Formula, Symmetry, System, Functional, Volume [Å³/atom]
Cd3BeS2Se2, R3m, -, DFT-PBEsol, 23.5
Sr₃S₂Se, "P-3m1, #164", -, DFT-PBEsol, 27.6
Cd₂HgSSe₂, "P1, #1", -, DFT-HSE06, 27.9
RhPt, "P4/nmm, #129", -, SCAN, 14.2
Ti₄PtAg, "P4/mmm, #123", -, DFT-HSE06, 16.6
Zn₂GaAl₃O₈, "R-3m, #166", biaxially strained by +2.4% in the (0001) plane, DFT-r2SCAN, 10.0
BeZn2Te3, P3m1, at 2 GPa, DFT-r2SCAN, 25.7
Sr₅CaAg₄Zn₂, "C2/m, #12", -, PET-OMat-S (machine-learned potential), 29.7